When orthorhombic Rb2OsBr2Cl4 in Fmmm is calculated with r2SCAN+rVV10, the valence-band separation E_v1 − E_v2 within the VBM spin channel is 0.45 eV.

We ran DFT-r2SCAN on monoclinic RbK2AgF6 (rubidium potassium silver fluoride) in P2_1/c and found that its per-atom electron population of the occupied Rb(4p) states is 6.0, its barycentre of the filled part of the Rb 4p band referenced to the valence band edge E_v is -8.09 eV, its per-atom electron population of the occupied K(3p) states is 6.0, its barycentre of the filled part of the K 3p band referenced to the valence band edge E_v is -10.74 eV, its per-atom electron population of the occupied Ag(4d) states is 8.9 and its barycentre of the filled part of the Ag 4d band referenced to the valence band edge E_v is -3.51 eV.

When orthorhombic IrInSn2 intermetallic in Cmcm is calculated with DFT-r2SCAN, the shortest Ir–In bond length is 2.78 Å and the shortest Ir–Sn bond length is 2.79 Å.

We ran DFT-HSE06 on tetragonal Ba2Pd4BiAs3 (barium palladium bismuth arsenide) in P-4m2 and found that its calculated E_g is 0.00 eV.

When monoclinic Mn2Pd8Sb (manganese palladium antimonide) in C2/m is calculated with DFT-r2SCAN, the shortest Mn–Pd bond length is 2.64 Å, the nearest-neighbour Pd–Pd distance is 2.70 Å and the shortest Pd–Sb bond length is 2.70 Å.

We ran DFT-r2SCAN on trigonal MgCu8Sn3 intermetallic in P3m1 and found that its reflectivity (450 nm) is 67 %, its reflectivity (550 nm) is 74 %, its reflectivity (633 nm) is 76 % and its reflectivity (650 nm) is 76 %.

When hexagonal UNi2Al3 intermetallic in P6/mmm is calculated with DFT-r2SCAN, the color coordinate L* is 77, the CIE a* is 2, the b* (CIELAB color) is 6 and the CIELAB chroma C* is 6.

When tetragonal Hf2MoPd intermetallic in P4/mmm is calculated with DFT-r2SCAN, the worst-axis resistivity scaling figure of merit ρ_0 × λ is 17.6 ×10⁻¹⁶ Ω m².